First-principles data

Compound, Case, Theory, Remark, Initial-state O 1s core-level shift (CLS) from the mean O binding energy in the defect-free film [eV], Change in the atom's initial-state O 1s binding energy on introducing the defect [eV]
amorphous InGaZnO4, "O atom (bonded to 1 In, 2 Ga and 1 Zn; 3.96 Å from the defect) at interstitial H (charge -1; as H on metal; nearest metals Ga at 1.6 Å, Ga at 2.1 Å, Zn at 3.3 Å, In at 3.3 Å and Ga at 3.3 Å)", r²SCAN, "not checked against measurements; a learned potential made the glass; usually not the lowest form at this charge; without the cell's charged background, about 0.2 eV higher per unit of positive charge; with the core hole its sign may differ", -0.12, 0.06